DFT results

## As_Si substitutional defect at the coherent heterointerface of C54 TiSi$_2$(001) and α-quartz SiO$_2$(0001) (O-terminated), most stable site, one solute atom per 0.59 nm², matched at 1:1 surface cells, rotated by 0.1°, SiO2 strained by -2.9% and -3.4%, with a the shortest axis and c the longest
DFT (r2SCAN) results
remark: an idealized interface, with no sites tried inside the SiO2
shortest As–Si interatomic distance involving the solute: 2.59 Å
shortest As–Ti interatomic distance involving the solute: 2.63 Å
shortest As–O interatomic distance involving the solute: 3.40 Å
net Bader charge of the As solute: -0.89 e
volume of the Voronoi polyhedron around the As solute: 19.2 Å^3

## interstitial As at the Σ13 (510)[001] symmetric tilt grain boundary in diamond-cubic Si, most stable site, charge 0, one solute atom per 1.51 nm²
DFT (r2SCAN) results
shortest As–Si interatomic distance involving the solute: 2.29 Å
net Bader charge of the As solute: -0.87 e
Hirshfeld spin moment of the As solute: 0.42 μ_B
volume of the Voronoi polyhedron around the As solute: 21.9 Å^3